First-principles data

When tetragonal PrNi2Ge2 in #139 is calculated with r2SCAN, the modulus of rigidity (G) is 53 GPa and the tensile modulus is 139 GPa.

We ran r2SCAN on orthorhombic Mg3ZnSe4 in #31 and found that its hydrogenic donor ionization energy E_D is 56.6 meV, its donor Bohr radius is 17.3 Å and its effective static dielectric constant seen by a point charge is 7.4.

We ran r2SCAN on orthorhombic ErCu6Al6 in #71 (remark: 4f moments left out) and found that its net magnetization is 0.00 Bohr magnetons per atom.

When triclinic IrZn16Sn15As24N8 in #1 is calculated with r2SCAN, the formation energy is -0.11 eV per atom.

When cubic Mo3Zn3N in #227 is calculated with PBEsol, the K_0 is 237 GPa.

We ran LDA on tetragonal In5Bi3 in #140 and found that its formation energy is 0.02 eV per atom.

When triclinic In3GaAl8P12 in #1 is calculated with r2SCAN, the r2SCAN electronic dielectric constant is 8.01.

When tetragonal Sr4Ca11TiO16 in #139 is calculated with r²SCAN0, the volume per atom is 14.3 Å^3/atom.

When Mn3Pd7 in Cmmm is calculated with r2SCAN, the density ρ is 10.18 g/cm³, the signed distance to the hull of all other phases (positive above) is 11 meV/atom, the E_coh per atom is 4.25 eV per atom and the density of states at the Fermi level is 0.60 per eV per atom.

When trigonal Ni2Ga2Ge in #164 is calculated with r2SCAN, the formation energy is -0.30 eV per atom.

When a dilute As solute in monoclinic Zr8C3N4 in #12 is calculated with r2SCAN, the enthalpy of solution of As is 0.19 eV, the As solution enthalpy at saturation is 2.97 eV and the relaxation volume of the As solute is 14.9 Å3.

When cubic Laves phase HoRh2 (331) is calculated with r2SCAN, the surface energy σ is 1.94 J/m².

We ran r²SCAN+U on triclinic Cs24Cr7MoO28 in #1 and found that its density ρ is 4.80 g/cm³ and its signed distance to the hull of all other phases (positive above) is 11 meV/atom.

When triclinic InMo6Se4S4 in #1 is calculated with r²SCAN+rVV10, the net magnetization is 0.00 Bohr magnetons per atom.

We ran r²SCAN with spin-orbit coupling on hexagonal Sr3SbBO3 in #194 and found that its r2SCAN+SOC band gap is 2.43 eV.

We ran PBE0 on triclinic Zn4Sn3MoP16O48 in #1 and found that its formation energy is -2.07 eV per atom.